Computed values

Formula, Symmetry, Case, Functional, Result
TiBiFe2O6, R3, +4.5% biaxial strain in the (0001) plane, PBE, DOS within ~0.2 eV of EF 0.624 states/eV per atom; highest spin moment of any atom 3.452 μB
InGeSbTe₄, I4̄m2, at 4 GPa, PBE, DOS within ~0.2 eV of EF 0.354 states/eV per atom
Ta₂Mo₃Co₃, Amm2, -, MS2, DOS within ~0.2 eV of EF 1.170 states/eV per atom
Zr₂PbO₃, P6̄m2, -, PBE, DOS within ~0.2 eV of EF 0.553 states/eV per atom